According to harmonic transition-state theory on r2SCAN+rVV10//rev-vdW-DF2, the reaction ring-C5* → CCCCC* on Ir(111) (ring-C5: a ring of bare carbon atoms) (remark: the same calculation in rev-vdW-DF2 missed its lab check on barriers) has a log10(kf/s⁻¹) at 200 °C of 11.3, a log10(kf/s⁻¹) at 300 °C of 11.7, a log10(kf/s⁻¹) at 400 °C of 11.9 and a decadic logarithm of the backward rate coefficient in s⁻¹ at 300 °C of -1.9. According to harmonic transition-state theory on rev-vdW-DF2, Al(Me-amd)(C2H5)* → Al(C2H5)* + Me-amd* on Al/Co-terminated CoAl(110) (Me-amd: N,N'-dimethylacetamidinate) (remark: this method missed its lab check on barriers) has a log10(kf/s⁻¹) at 200 °C of 9.9, a log10(kf/s⁻¹) at 300 °C of 10.2, a log10(kf/s⁻¹) at 400 °C of 10.4 and a log10 of the site-normalized backward rate constant in s⁻¹ at unit coverages, 300 °C of 8.7. According to harmonic transition-state theory on RPBE//rev-vdW-DF2, the reaction Al(C2H5)* + H* → Al* + C2H6* on Al/Ni-terminated NiAl(110) has a log10 of the forward rate constant in s⁻¹ at 200 °C, per site at unit coverages of -6.3, a log10 of the forward rate constant in s⁻¹ at 300 °C, per site at unit coverages of -3.0, a log10 of the forward rate constant in s⁻¹ at 400 °C, per site at unit coverages of -0.6 and a log10 of the site-normalized backward rate constant in s⁻¹ at unit coverages, 300 °C of 1.2. At the harmonic transition-state theory on r2SCAN+rVV10//rev-vdW-DF2 level, CHCC* → CCC* + H* on the Al-terminated θ-CuAl2(001) surface (remark: the same calculation in rev-vdW-DF2 missed its lab check on barriers; the surface itself rearranges) shows a log10(kf/s⁻¹) at 200 °C of -6.6, a log10(kf/s⁻¹) at 300 °C of -3.1, a log10(kf/s⁻¹) at 400 °C of -0.6 and a log10 of the site-normalized backward rate constant in s⁻¹ at unit coverages, 300 °C of 5.2.